Simulation summary

| Crystal | Space group | System | Method | Result | expt. |
|---|---|---|---|---|---|
| rhombohedral GaAl(BO3)2 | R-3, rhombohedral | temperature: 300, grain: 20 | Boltzmann equation in r2SCAN | direction-averaged lattice contribution to the thermal conductivity at 300 K from Boltzmann transport theory at the r2SCAN level 20.72 W m-1 K-1; κ_lat along the lowest-conductivity axis (T = 300 K, BTE, r²SCAN) 19.62 W m-1 K-1; κ_L,max/κ_L,min at 300 K (r2SCAN, BTE) 1.08; r2SCAN BTE mode-averaged phonon linewidth normalized by frequency at 300 K 0.82 %; off-diagonal share of the lattice thermal conductivity at 300 K from r2SCAN Boltzmann transport 1.69 %; isotropically averaged lattice contribution to the thermal conductivity for a crystallite size of 20 nm at 300 K (DFT, r2SCAN) 7.6 W m-1 K-1 | - |
| rhombohedral lead hafnium tin oxide (Pb10Hf3Sn7O30) | R3, rhombohedral | gap: HSE06, wavelength: 193, period: 100, width: 27, height: 150 | r2SCAN+rVV10 with the gap of HSE06, with independent particles | n_film(193 nm) 2.21; extinction coefficient κ of the film at a wavelength of 193 nm 1.19 | - |
| tetragonal Be6SiO8 | I-42m, tetragonal | - | r2SCAN, quasi-harmonic to first order | r²SCAN orientation-averaged coefficient of linear thermal expansion at 300 K 4.8 10⁻⁶/K; r²SCAN mean coefficient of linear thermal expansion (CLTE) between 300 and 1000 K 7.9 10⁻⁶/K; Grüneisen γ (300 K, r²SCAN) 0.94; (∂P/∂T)_V at 300 K (r2SCAN) 2.69 MPa/K | - |
| tetragonal manganese antimonide (Mn3Sb) | I4/mmm, tetragonal | - | r²SCAN | magnetic moment 0.0 μB/atom | - |
| cubic lithium indium selenide (LiIn3Se4) | Pm-3m, cubic | - | anisotropic Eliashberg theory in r2SCAN | anisotropic Eliashberg T_c (r2SCAN) 1.3 K | - |
| orthorhombic MgZrSb2O8 | Immm, orthorhombic | - | r²SCAN | B_0 182 GPa | - |
| B2OS2 | P-3m1 | - | HSE | theoretical smallest valence-to-conduction band separation at the same k-point 5.18 eV; crystallographic density D_x 2.34 g/cm3 | - |
| orthorhombic PtGe2 (platinum digermanide) | Pnnm, orthorhombic | - | r²SCAN | Fermi velocity (RMS average) 6.17 10⁵ m/s; a-axis plasma frequency 5.15 eV; ω_p,b 3.91 eV; unscreened plasma frequency along c 3.89 eV | - |
| NiTe | R-3m | (0001) surface, no spin | r²SCAN | work function φ 4.7 eV | - |
| orthorhombic Mg2Zn intermetallic | Pnnm, orthorhombic | - | r²SCAN | magnetic moment 0.0 μB/atom | - |
| Sc2Hf5N8 | I4/mmm | - | r²SCAN | minimum ħω_p over polarizations 4.80 eV; second-largest principal plasma energy ħω_p as a fraction of the largest 1; integrated solar absorptance A_sol of an optically flat surface 50 %; daylight transmittance at a film thickness of 10 nm 87 %; −Re(ε)/Im(ε) at a wavelength of 633 nm 0.00; reflectance R at λ = 633 nm 11 % | - |
| monoclinic sodium thallium gallium telluride (NaTlGa2Te3) | C2/m, monoclinic | (001) slab | r2SCAN+rVV10 | surface energy 0.4 J m⁻² | - |
| grossular (Ca3Al2Si3O12) | - | (110) slab | r²SCAN | ionization energy 6.0 eV | - |
| ZrCoBi | F-43m | - | phonons at Γ and the response to a field (r2SCAN) | ε_s (AMSET input) 28.2; effective polar phonon energy 33 meV | - |
| hexagonal Li2Ir intermetallic | P6/mmm, hexagonal | - | GGA-PBEsol | mean atomic volume 13 Å^3/atom | - |
| TiO2 | C2/m | temperature: 300 | Boltzmann equation in the hybrid HSE06 | average κ_L at 300 K (HSE06, BTE) 6.91 W m-1 K-1; HSE06 Boltzmann-transport lattice thermal conductivity κ_l along the poorest-conducting direction at 300 K 3.52 W m-1 K-1; max-to-min anisotropy ratio of the phonon thermal conductivity at 300 K from HSE06 BTE calculations 2.79; mean ratio of phonon linewidth to phonon frequency at 300 K from the Boltzmann equation with HSE06 force constants 2.84 %; off-diagonal fraction κ_OD/κ_L at 300 K from phonon Boltzmann transport at the HSE06 level 9.74 % | TiO2 (phase not stated): thermal conductivity 8.4 W/(m K) (298 K) |